Task: estimate the MACE-MPA-0 (machine-learned potential) result for a (11-20) slab of Cd2ZnSe3 (P3m1) (8.4 Å film).
Answer: surface energy γ 0.24 J/m²

Q: What does DFT (PBEsol) give for a (100) slab of FrK2NbO4 (I-42m) (13.0 Å film)?
A: The E_vac − E_VBM is 5.46 eV.

Task: estimate the HSE06 hybrid DFT result for the Zn_Se defect (site 2 of 3) in zirconium triselenide (ZrSe3) (P2_1/m) (1 in 24).
Answer: calculated HOMO-LUMO energy gap ΔEHL 0.000 eV

Q: What does HSE06 hybrid DFT give for the (110) surface of FeNi5 (P4/mmm) (6.9 Å film) (remark: doubtful)?
A: The workfunction is 4.16 eV.

Task: estimate the r2SCAN meta-GGA result for the V_Sc^{0} defect in LaScPd6 (P4/mmm) (32-atom cell).
Answer: density of electronic states g(E) within roughly 0.4 eV on either side of the Fermi level 0.614 states/eV per atom

Q: What does OFR2 give for MgAl11N8As4 (Cm) (close pair)?
A: The density of electronic states g(E) within roughly 0.4 eV on either side of the Fermi level is 0.091 states/eV per atom.

Task: estimate the DFT (PBEsol) result for the V_La^{0} defect in a sheet of LaTe2S (32-atom cell, from the pure elements) (remark: doubtful).
Answer: ΔEf 6.84 eV

Task: estimate the HSE06 hybrid DFT result for the Bi_Te defect (site 1 of 2) in CdZn5S4Te2 (P3m1) (1 in 8).
Answer: calculated largest gap near EF 0.255 eV

Q: What does MACE-MPA-0 (machine-learned potential) give for TiRu4Ge3 (I4/mmm)?
A: The c44 is 93.45 GPa, the Poisson's ratio (Voigt–Reuss–Hill average) is 0.323, the longitudinal wave velocity of the polycrystalline aggregate is 6.396 km/s, the speed of sound (shear waves, polycrystal) is 3.268 km/s and the elastic Debye temperature θD is 452.8 K.

Q: What does r2SCAN meta-GGA give for G-phase MnAl12?
A: The unit cell dimension a is 7.413 angstrom.
As measured, it has a = 7.5 Å (1/0 cubic approximant).

Task: estimate the r2SCAN meta-GGA result for the As_Te defect in chalcopyrite silver aluminium telluride (1 in 16).
Answer: unit cell dimension a 6.353 angstrom, length of lattice vector c 12.00 angstrom, ⟨d⟩ from the doped site to its 4 NNs 2.501 angstrom and ΔV/V (per-atom volumes) -1.527 %

Q: What does optB86b-vdW give for the V_Sn^{0} defect (next to 3 Au and 3 Cu) in AuCuIn2Sn4 (P3m1) (32-atom cell, from the pure elements) (remark: doubtful: it includes the strain energy of another functional's geometry)?
A: The ΔEf is 1.38 eV.